Relaxed structures from a DFT study of the reaction Rh(CH2CHCH2)(CO)2* + O* → Rh(CH2CHCH2)(CO)* + CO2* on Rh(111) precovered with 7.9 O per nm²

They can include metastable forms and reference structures, such as a clean host or a free molecule. Learned potentials proposed many of the starting structures, and made any amorphous part.

A slab (O8Rh64), relaxed in rev-vdW-DF2 with the first 32 atoms held:
72
Lattice="10.7803 0 0 -5.3901 9.336 0 0 0 25" pbc="T T F"
Rh 0 1.556 6
Rh 2.695 1.556 6
Rh 5.39 1.556 6
Rh 8.085 1.556 6
Rh -1.347 3.89 6
Rh 1.347 3.89 6
Rh 4.043 3.89 6
Rh 6.738 3.89 6
Rh -2.695 6.224 6
Rh 0 6.224 6
Rh 2.695 6.224 6
Rh 5.39 6.224 6
Rh -4.043 8.558 6
Rh -1.348 8.558 6
Rh 1.348 8.558 6
Rh 4.043 8.558 6
Rh 1.347 0.778 8.2
Rh 4.043 0.778 8.2
Rh 6.738 0.778 8.2
Rh 9.433 0.778 8.2
Rh 0 3.112 8.2
Rh 2.695 3.112 8.2
Rh 5.39 3.112 8.2
Rh 8.085 3.112 8.2
Rh -1.347 5.446 8.2
Rh 1.347 5.446 8.2
Rh 4.043 5.446 8.2
Rh 6.738 5.446 8.2
Rh -2.695 7.78 8.2
Rh 0 7.78 8.2
Rh 2.695 7.78 8.2
Rh 5.39 7.78 8.2
Rh 0.001 0.003 10.345
Rh 5.394 0.009 10.334
Rh 2.689 4.668 10.342
Rh 8.082 4.666 10.342
Rh 2.705 0.003 10.384
Rh 8.08 0 10.362
Rh -1.347 2.346 10.364
Rh 1.351 2.343 10.39
Rh 4.043 2.349 10.369
Rh 6.724 2.339 10.385
Rh -0.005 4.667 10.401
Rh 5.388 4.654 10.392
Rh -1.349 7.004 10.395
Rh 1.351 6.994 10.374
Rh 4.042 6.987 10.38
Rh 6.74 6.992 10.384
Rh -0.008 1.505 12.527
Rh -4.096 8.575 12.521
Rh 4.03 8.612 12.506
Rh 2.641 1.506 12.649
Rh 8.067 1.493 12.56
Rh 5.38 1.569 12.595
Rh -2.73 6.259 12.65
Rh 2.723 6.271 12.65
Rh 5.38 6.29 12.624
Rh -1.375 8.582 12.646
Rh 1.412 8.605 12.575
Rh -1.358 3.814 12.68
Rh 1.301 3.828 12.659
Rh 6.694 3.82 12.697
Rh 4.045 3.89 12.701
Rh -0.013 6.244 12.692
O -1.393 5.429 13.846
O 1.362 5.434 13.823
O 6.702 5.478 13.847
O 0.09 7.889 13.821
O 4.069 0.813 13.855
O 8.074 2.929 13.881
O 2.638 3.046 13.87
O 4.064 5.528 13.872
